First-principles data

Crystal & Symmetry & Functional & Result \\
\hline
rhombohedral KMg3(CO3)4 & R32 & r²SCAN & mean Bader charge (K) 0.87 e; mean Bader charge (Mg) 1.79 e; mean Bader charge (C) 2.42 e; mean Bader charge (O) -1.32 e \\
SrMg2Si2 & P21/m & r²SCAN & mean Bader charge (Sr) 1.35 e; mean Bader charge (Mg) 1.51 e; mean Bader charge (Si) -2.18 e \\
rhombohedral NaPuTeSe & R3m & r²SCAN+rVV10 & mean Bader charge (Na) 0.86 e; mean Bader charge (Pu) 1.66 e; mean Bader charge (Te) -1.21 e; mean Bader charge (Se) -1.31 e \\
Ba2PdPtIn4 & Amm2 & r²SCAN & mean Bader charge (Ba) 1.23 e; mean Bader charge (Pd) -1.00 e; mean Bader charge (Pt) -1.39 e; mean Bader charge (In) -0.02 e \\
orthorhombic CeTcSi & Pnma & r²SCAN & mean Bader charge (Ce) 1.15 e; mean Bader charge (Tc) -0.74 e; mean Bader charge (Si) -0.40 e \\
Zr6IrCu5 & Cmmm & r²SCAN & mean Bader charge (Zr) 1.36 e; mean Bader charge (Ir) -2.32 e; mean Bader charge (Cu) -1.17 e \\
monoclinic Mg2Pd8Ga & C2/m & r²SCAN & mean Bader charge (Mg) 1.60 e; mean Bader charge (Pd) -0.48 e; mean Bader charge (Ga) 0.67 e \\
Sr2ZnSbO6 & P21/c & r²SCAN & mean Bader charge (Sr) 1.64 e; mean Bader charge (Zn) 1.48 e; mean Bader charge (Sb) 3.03 e; mean Bader charge (O) -1.30 e \\
rhombohedral Li3LaSe3 & R-3 & r²SCAN & mean Bader charge (Li) 0.88 e; mean Bader charge (La) 1.85 e; mean Bader charge (Se) -1.50 e \\
trigonal ZnCoMnF6 & P-31c & r²SCAN+U & mean Bader charge (Zn) 1.52 e; mean Bader charge (Co) 1.54 e; mean Bader charge (Mn) 1.68 e; mean Bader charge (F) -0.79 e \\
C26H24Cl2FeN8O10S2 & P-1 & r²SCAN+rVV10 & mean Bader charge (Fe) 1.33 e; mean Bader charge (C) 0.26 e; mean Bader charge (O) -1.07 e; mean Bader charge (N) -1.01 e; mean Bader charge (H) 0.14 e; mean Bader charge (S) 0.42 e \\
orthorhombic Ag4Au3In & Immm & r²SCAN & mean Bader charge (Ag) 0.12 e; mean Bader charge (Au) -0.42 e; mean Bader charge (In) 0.80 e \\
gamma-germanium monotelluride & - & r²SCAN+rVV10 & mean Bader charge (Ge) 0.41 e; mean Bader charge (Te) -0.41 e \\
monoclinic Y2BeAlBO7 & P2_1 & r²SCAN & mean Bader charge (Y) 2.28 e; mean Bader charge (Be) 1.75 e; mean Bader charge (Al) 2.57 e; mean Bader charge (B) 2.43 e; mean Bader charge (O) -1.62 e \\
tetragonal MoPd6Cu & P4/mmm & r²SCAN & mean Bader charge (Mo) 1.10 e; mean Bader charge (Pd) -0.23 e; mean Bader charge (Cu) 0.26 e \\
Ca2Mg3Ga & Cm & r²SCAN & mean Bader charge (Ca) 1.30 e; mean Bader charge (Mg) 0.06 e; mean Bader charge (Ga) -2.77 e \\